DFT results

With transition-state theory on ωB97M-V//r2SCAN+rVV10, we obtain for the reaction O-H* + HfCl4 → O-HfCl3* + HCl at a full inhibitor layer of butylamine (bound by BuNH2 + OH* → C4H10N* + H2O; 4.2 per nm²) on amorphous HfO2 with 6.7 OH per nm² (1.19 nm² cell, gas at 10 Pa) (remark: not checked against measurements; from a constrained structure, not a true saddle; one patch of a glass that a learned potential made; the top may be a constrained point on the way into the layer; with estimated vibrations) a log10 of the net rate per site in s⁻¹ at 150 °C, ignoring competing reactions of 3.2, a log10 of the net rate per site in s⁻¹ at 250 °C, ignoring competing reactions of 2.4 and a log10 of the net rate per site in s⁻¹ at 350 °C, ignoring competing reactions of 1.8. With HSE06 ΔSCF on r2SCAN+rVV10 geometries, we obtain for a surface In atom (bonded to 5 O, and to N of the adsorbate; 1.0 Å below the adsorbate-free surface's top heavy atom) beside the adsorbed product of the step O-H* + Hf(NEtMe)4 → O-Hf(NEtMe)3* + HNEtMe on hydroxylated bixbyite In2O3(111) substrate with 3.4 × 10¹⁴ bridging OH groups/cm² (coverage = 0.56/nm2) (remark: its lab check passed, but had no case like this; its calibration, in a metal, may not carry over; the product may have lower forms) an In 3d5/2 binding energy (referenced to the vacuum level of the adsorbate-free surface, calibrated to one measured line) of 448.26 eV. Calculations on a Ga atom (with a share of the trapped electrons; neighbours O at 1.85, 1.88 and 2.02 Å; nearest metal In at 2.88 Å; 1.4 Å from the defect) at an O vacancy (charge 0; the missing O was bonded to 2 In and 1 Ga; nearest metals Ga at 1.4 Å, In at 1.7 Å, In at 2.3 Å, Ga at 3.3 Å and Zn at 3.8 Å) in amorphous InGaZnO4 of low density (4.75 g/cm³) with LAK ΔSCF on r2SCAN geometries (remark: not checked against measurements; a learned potential made the glass) yield a Ga 2p binding energy relative to the average for gallium in the defect-free film of -0.27 eV. Calculations on gaseous As(OH)3 (name: trihydroxyarsine) with ωB97M-V without VV10//ωB97X-D3(BJ) (remark: not checked against measurements) yield an isotropic static electronic polarizability of 6.50 Å³. Calculations on the gas-phase reaction TeMe(vinyl) → TeMe + vinyl with CCSD(T)//PBE0-D3(BJ) (remark: not checked against measurements; spin-orbit coupling is treated only roughly) yield a bond-breaking enthalpy at 298 K of 260.8 kJ mol⁻¹. Calculations on Ge_N in gallium nitride (lowest-energy configuration for each charge state) with HSE (remark: not checked against measurements) yield an ε(0/-1) − E_VBM at ΔV/V = -1.5% (hydrostatic) of 1.926 eV, an ε(0/-1) − E_VBM at ΔV/V = +1.5% (hydrostatic) of 1.877 eV, a defect level E(0/-1) − E_v, (001) biaxial strain of -2% of 1.982 eV, a defect level E(0/-1) − E_v, (001) biaxial strain of +2% of 1.835 eV, a (0/-1) charge transition level above the VBM at -1% strain under uniaxial stress along [100], most favorable defect orientation of 1.932 eV and a (0/-1) charge transition level above the VBM at +1% strain under uniaxial stress along [100], most favorable defect orientation of 1.895 eV. Calculations on La-doped wurtzite GaN with La on 33.3% of cation sites (unstressed single-domain crystal, disorder represented by a single Ga32La16N48 quasirandom cell) with DFT-LDA (remark: the same calculation in r2SCAN+rVV10 missed its lab check) yield a d33 of 16.7 pm/V, a d31 of -11.5 pm/V, a d15 of -25.4 pm/V and a film piezoelectric modulus d33,f under substrate clamping, along c of 5.36 pm/V. Calculations on Ca on Ge's site in zinc-blende GeSi [F-43m] (ordered model, charge -2, Ca relaxed off the site, no free-carrier scattering, 1e20 defects/cm³) with r2SCAN + T-matrix and Boltzmann transport (remark: this method missed its lab check on dopants that give free carriers; the real, disordered material conducts heat much less well; rough, as an atom is too loosely held to be harmonic) yield a LTC at room temperature with the defect modelled solely by its mass difference ΔM of 102 W/m-K and a κ_lat at room temperature with the defect modeled as a pure force-constant perturbation of 28.0 W/m-K. Calculations on In_Ge in germanium (defects of charge -1, ignoring scattering from mobile carriers) with HSE06 (partly with r2SCAN force constants) + T-matrix and Boltzmann transport (remark: the same calculation in r2SCAN missed its lab check on dopants that give free carriers) yield a critical defect density n_c for a 10% loss of lattice thermal conductivity (LTC) at room temperature of 1.7e+19 cm^-3 and a critical defect density n_c for a 50% loss of lattice thermal conductivity (LTC) at room temperature of 4.7e+20 cm^-3. With ωB97M-V//ωB97X-D3(BJ), we obtain for gaseous H2CS (name: thioformaldehyde) a vertical ionisation energy (VIE) of 9.30 eV and an IE_ad of 9.26 eV. With optB88-vdW//rev-vdW-DF2, we obtain for the reaction Hf(NH3)Cl4* → Hf(HCl)(NH2)Cl3* on Hf/N-terminated HfN(100) (remark: the same calculation in rev-vdW-DF2 missed its lab check; the program warned about an electronic state) a transition-state energy relative to the adsorbed reactant of 1.64 eV. Calculations on a surface Al atom (bonded to 3 N, and to F of the adsorbate; 0.1 Å above the adsorbate-free surface's top heavy atom; Al-N 1.88 to 1.92 Å, Al-adsorbate F 1.68 Å; one of 2 alike) beside reacted SF6 (split into F3S (on N) and 3 × F (on Al)) on clean AlN(10-10) (coverage = 1.08/nm2) with r2SCAN ΔSCF on r2SCAN+rVV10 geometries (remark: its lab check passed, but had no case like this; other products may be lower) yield an Al 2p3/2 relative binding energy (substrate line set to zero) of 0.85 eV, an initial-state term of ΔE_B(Al 2p3/2) relative to the substrate line of 0.40 eV and a final-state (screening) contribution to the Al 2p3/2 binding energy shift from the substrate line of 0.45 eV.